Calculated properties

Crystal	Symmetry	Case	Theory	Result
Mg3HgS4	Pmn21	-	r²SCAN	dE_g/dT at 300 K -0.79 meV/K; zero-point renormalization of the band gap -198 meV; band-gap renormalisation ΔE_g at T = 300 K -334 meV; thermal shift of the energy gap on going from 0 to 300 K -136 meV; mean optical dielectric constant 4.50
alpha-gallium phosphate	-	-	r²SCAN	square of the largest thickness-shear coupling factor k 4.5 %; thin-film piezo coefficient e31f (max.) 0.33 C m⁻²; highest figure of merit for piezoelectric energy harvesting 2.2 GPa
Ca7H12Cl2	P-6	hole carriers	HSE06+SOC	(S²σ/τ)_max at T = 300 K 14 ×10¹⁰ W/(m K² s); (S²σ/τ)_max at T = 600 K 25 ×10¹⁰ W/(m K² s); (S²σ/τ)_max at T = 900 K 33 ×10¹⁰ W/(m K² s)
Cs2ThBr5Cl	I4mm	-	r²SCAN+rVV10	constant-volume specific heat capacity at 298 K 0.235 J/(g K)